We ran r²SCAN on PdY3Ge3 [C2/m] and found that its σ_abs/V for a small spherical nanoparticle in water at λ = 400–700 nm is 14 μm²/μm³ and its σ_abs/V for a small spherical nanoparticle in water at λ = 700–1350 nm is 7.3 μm²/μm³.
When Sc4BBr5 [C2/m] is calculated with r²SCAN, the σ_abs/V for a small spherical nanoparticle in water at λ = 400–700 nm is 13 μm²/μm³ and the σ_abs/V for a small spherical nanoparticle in water at λ = 700–1350 nm is 7.6 μm²/μm³.
When Pt2Ba4Br [R-3m] is calculated with r2SCAN+rVV10, the σ_abs/V for a small spherical nanoparticle in water at λ = 400–700 nm is 20 μm²/μm³ and the σ_abs/V for a small spherical nanoparticle in water at λ = 700–1350 nm is 13 μm²/μm³.
When AlAg3Sr2Ge4 [P-4m2] is calculated with r²SCAN, the σ_abs/V for a small spherical nanoparticle in water at λ = 400–700 nm is 16 μm²/μm³ and the σ_abs/V for a small spherical nanoparticle in water at λ = 700–1350 nm is 7.0 μm²/μm³.
When Pd8Cu2Ga [C2/m] is calculated with r²SCAN, the σ_abs/V for a small spherical nanoparticle in water at λ = 400–700 nm is 17 μm²/μm³ and the σ_abs/V for a small spherical nanoparticle in water at λ = 700–1350 nm is 3.8 μm²/μm³.
When GaInZr6 [P4/mmm] is calculated with r²SCAN, the σ_abs/V for a small spherical nanoparticle in water at λ = 400–700 nm is 15 μm²/μm³ and the σ_abs/V for a small spherical nanoparticle in water at λ = 700–1350 nm is 4.3 μm²/μm³.
We ran r²SCAN on In2Ag3Sr [P6_3/mmc] and found that its σ_abs/V for a small spherical nanoparticle in water at λ = 400–700 nm is 19 μm²/μm³ and its σ_abs/V for a small spherical nanoparticle in water at λ = 700–1350 nm is 4.3 μm²/μm³.
When Sn3Y4 [I-43d] is calculated with r²SCAN, the σ_abs/V for a small spherical nanoparticle in water at λ = 400–700 nm is 17 μm²/μm³ and the σ_abs/V for a small spherical nanoparticle in water at λ = 700–1350 nm is 5.3 μm²/μm³.
We ran r²SCAN on SrPdCuGa2 [I-4m2] and found that its σ_abs/V for a small spherical nanoparticle in water at λ = 400–700 nm is 35 μm²/μm³ and its σ_abs/V for a small spherical nanoparticle in water at λ = 700–1350 nm is 4.8 μm²/μm³.
We ran r²SCAN on Al3Cu2IrHf3 [P-62m] and found that its σ_abs/V for a small spherical nanoparticle in water at λ = 400–700 nm is 15 μm²/μm³ and its σ_abs/V for a small spherical nanoparticle in water at λ = 700–1350 nm is 5.8 μm²/μm³.
When Ti2PdAl3 [P63/mmc] is calculated with r²SCAN, the σ_abs/V for a small spherical nanoparticle in water at λ = 400–700 nm is 17 μm²/μm³ and the σ_abs/V for a small spherical nanoparticle in water at λ = 700–1350 nm is 5.1 μm²/μm³.
We ran r²SCAN on Zn3NiCa2Ge4 [P-4m2] and found that its σ_abs/V for a small spherical nanoparticle in water at λ = 400–700 nm is 17 μm²/μm³ and its σ_abs/V for a small spherical nanoparticle in water at λ = 700–1350 nm is 5.5 μm²/μm³.
We ran r²SCAN on AgK3 [Fm-3m] and found that its σ_abs/V for a small spherical nanoparticle in water at λ = 400–700 nm is 83 μm²/μm³ and its σ_abs/V for a small spherical nanoparticle in water at λ = 700–1350 nm is 6.7 μm²/μm³.
When LaNi2GaP [P4/nmm] is calculated with r²SCAN, the σ_abs/V for a small spherical nanoparticle in water at λ = 400–700 nm is 20 μm²/μm³ and the σ_abs/V for a small spherical nanoparticle in water at λ = 700–1350 nm is 7.9 μm²/μm³.
We ran r²SCAN on Ca8MgAu2 [C2/m] and found that its σ_abs/V for a small spherical nanoparticle in water at λ = 400–700 nm is 59 μm²/μm³ and its σ_abs/V for a small spherical nanoparticle in water at λ = 700–1350 nm is 5.4 μm²/μm³.
When In4Au2Nd [Pnma] is calculated with r²SCAN, the σ_abs/V for a small spherical nanoparticle in water at λ = 400–700 nm is 10 μm²/μm³ and the σ_abs/V for a small spherical nanoparticle in water at λ = 700–1350 nm is 3.7 μm²/μm³.